Computed values

* extra O atom at the dangling bond of a C atom bound to three Si atoms near the interface of SiO2 on the (0001) and (000-1) faces of 4H-SiC, 1.0 Å into the 4H-SiC from interface 2, the C face, (000-1), of 4H-SiC against SiO2: DFT (r2SCAN) (remark: one site in one model; a lower structure may be missing; the same calculation in HSE06 missed its lab check) E(+1/0) − EV in terms of the 4H-SiC valence band edge 0.35 eV
* a Si dangling bond (backed by three C) with added SH near the interface of Al2O3 on 4H-SiC(0001), 0.9 Å into the 4H-SiC from interface 1, the Si face, (0001), of 4H-SiC against Al2O3: HISS (remark: one site in one model; a lower structure may be missing; the passivant also bonds to other atoms; the passivant doesn't stay bonded at the defect; the defect moves or rebonds away from this site; a nearby site is lower; a lower state of another sort isn't counted; its depth differs with its charge; the same calculation in HSE06 missed its lab check) E(+2/0) − EV in terms of the 4H-SiC valence band edge 0.91 eV